* Pt2TeS3 (#164): rVV10 density of states N(E) averaged over approximately EF ± 0.4 eV 0.225 states/eV per atom
* Co2MoTa (#65): DFT-PBEsol density of states N(E) averaged over approximately EF ± 0.4 eV 0.960 states/eV per atom
* β-tin-type InSb, tin-on-antimony substitution (SnSb), under -0.8% of biaxial strain in the (001) plane, 25% Sn: DFT-r2SCAN density of states N(E) averaged over approximately EF ± 0.4 eV 0.374 states/eV per atom
* TiTaSi4 (C2/m): DFT-r2SCAN density of states N(E) averaged over approximately EF ± 0.4 eV 0.382 states/eV per atom
* TiFe (Pm-3m): DFT-r2SCAN density of states N(E) averaged over approximately EF ± 0.4 eV 0.264 states/eV per atom
* Mo2W3 (#139): DFT-PBEsol (remark: doubtful) density of states N(E) averaged over approximately EF ± 0.4 eV 0.529 states/eV per atom
* SnWS2TeSe (P3m1): rev-vdW-DF2 density of states N(E) averaged over approximately EF ± 0.4 eV 0.248 states/eV per atom
* Pd2Si (#157), neutral antisite silicon on the palladium sublattice (SiPd) (4-fold site), 27-atom cell: r2SCAN+rVV10 density of states N(E) averaged over approximately EF ± 0.4 eV 0.217 states/eV per atom
* NbTiCN (#187): rev-vdW-DF2 density of states N(E) averaged over approximately EF ± 0.4 eV 0.483 states/eV per atom
* PtHfSi2 (#26), neutral antisite silicon on the platinum sublattice (SiPt), 32-atom cell: DFT-PBEsol (remark: doubtful: it relaxed to a cell whose proportions differ from the given one's by over 8%) density of states N(E) averaged over approximately EF ± 0.4 eV 0.446 states/eV per atom
* TaVSe8 (P422): DFT-PBE density of states N(E) averaged over approximately EF ± 0.4 eV 0.297 states/eV per atom, degree of spin polarisation around EF 6.32 %, highest spin magnetic moment among all atomic sites 0.430 Bohr magnetons
* W2GeSiO8 (#65): SCAN density of states N(E) averaged over approximately EF ± 0.4 eV 0.071 states/eV per atom
* Ga3Al5Au4 (#215), neutral aluminum monovacancy (VAl) (site 2 of 3), 24-atom cell: PBE+D3(BJ) density of states N(E) averaged over approximately EF ± 0.4 eV 0.344 states/eV per atom
* CuAl2 (#164): MS2 density of states N(E) averaged over approximately EF ± 0.4 eV 0.262 states/eV per atom
* CSi5 (#156): GFN1-xTB (tight binding) density of states N(E) averaged over approximately EF ± 0.4 eV 0.086 states/eV per atom
* Ta3Si3C5 (Cm): DFT-PBEsol density of states N(E) averaged over approximately EF ± 0.4 eV 0.186 states/eV per atom
* Hf2Ge (#140), neutral hafnium monovacancy (VHf), 24-atom cell: DFT-PBEsol density of states N(E) averaged over approximately EF ± 0.4 eV 0.678 states/eV per atom
* ZrHf3N4 (#221): WC density of states N(E) averaged over approximately EF ± 0.4 eV 0.291 states/eV per atom
* B2 AlCo (#221), neutral cobalt monovacancy (VCo), 32-atom cell: DFT (LDA) density of states N(E) averaged over approximately EF ± 0.4 eV 0.455 states/eV per atom
* Zr6CN5 (#10): DFT-PBE density of states N(E) averaged over approximately EF ± 0.4 eV 0.302 states/eV per atom
* AgLaSb2 (#129): WC density of states N(E) averaged over approximately EF ± 0.4 eV 0.280 states/eV per atom
* NbTaCN (#156): TPSS density of states N(E) averaged over approximately EF ± 0.4 eV 0.377 states/eV per atom
* Ti2SiGe (#12), neutral antisite silicon on the titanium sublattice (SiTi), 28-atom cell: DFT-PBEsol density of states N(E) averaged over approximately EF ± 0.4 eV 0.598 states/eV per atom
* TiZr3C4 (#221), neutral antisite titanium on the zirconium sublattice (TiZr), 32-atom cell: r2SCAN+rVV10 density of states N(E) averaged over approximately EF ± 0.4 eV 0.142 states/eV per atom
* rock-salt HfN (Fm-3m): SCAN density of states N(E) averaged over approximately EF ± 0.4 eV 0.294 states/eV per atom
* SnSi2Ge3 (#156), indium-on-silicon substitution (InSi) (site 2 of 2), 1 in 8: DFT-PBE density of states N(E) averaged over approximately EF ± 0.4 eV 0.140 states/eV per atom
* Sn2Cd2Ni3 (#12): TPSS density of states N(E) averaged over approximately EF ± 0.4 eV 0.597 states/eV per atom
* C15 Zn2Hf (#227), copper-on-zinc substitution (CuZn), 6.25% Cu: DFT-PBEsol density of states N(E) averaged over approximately EF ± 0.4 eV 0.922 states/eV per atom
* Rh2CuSe4 (#141), neutral rhodium monovacancy (VRh), 28-atom cell: DFT-PBE density of states N(E) averaged over approximately EF ± 0.4 eV 0.521 states/eV per atom
* Si3C2Sn (#1): DFT-PBEsol density of states N(E) averaged over approximately EF ± 0.4 eV 0.122 states/eV per atom, Voigt–Reuss–Hill shear modulus 75.46 GPa, E_VRH 189.1 GPa
* Bi4Pt3La3 (#220): DFT-PBEsol density of states N(E) averaged over approximately EF ± 0.4 eV 0.774 states/eV per atom
* VTaTi2Si4 (#47): AM05 density of states N(E) averaged over approximately EF ± 0.4 eV 0.595 states/eV per atom